Meep, on r2SCAN+rVV10 run on tetragonal LiSrSb2 in P4/nmm finished: extinction ratio of the wire grid at 365 nm = 17.9 dB, transmission of the wire grid at 365 nm = 68 %
Meep, on r2SCAN run on ThPd4 in P4/m finished: extinction ratio of the wire grid at 365 nm = 36.0 dB, transmission of the wire grid at 365 nm = 64 %
Meep, on r2SCAN+U with the gap of HSE06 run on triclinic copper(II) metavanadate in P-1 finished: extinction ratio of the wire grid at 365 nm = 0.3 dB, transmission of the wire grid at 365 nm = 96 %
Meep, on r2SCAN run on orthorhombic Sc2SbS in Pnma finished: extinction ratio of the wire grid at 365 nm = 23.7 dB, transmission of the wire grid at 365 nm = 66 %
Meep, on r2SCAN run on tetragonal KLi4Pb8 in I4/mmm finished: extinction ratio of the wire grid at 365 nm = 27.1 dB, transmission of the wire grid at 365 nm = 71 %
Meep, on r2SCAN run on tetragonal LiPrAs in P4/nmm finished: extinction ratio of the wire grid at 365 nm = 32.8 dB, transmission of the wire grid at 365 nm = 64 %
Meep, on r2SCAN run on monoclinic SrCu3As2 in C2/m finished: extinction ratio of the wire grid at 365 nm = 24.9 dB, transmission of the wire grid at 365 nm = 65 %
Meep, on r2SCAN run on LaAu3Si2 in P6/mmm finished: extinction ratio of the wire grid at 365 nm = 26.4 dB, transmission of the wire grid at 365 nm = 65 %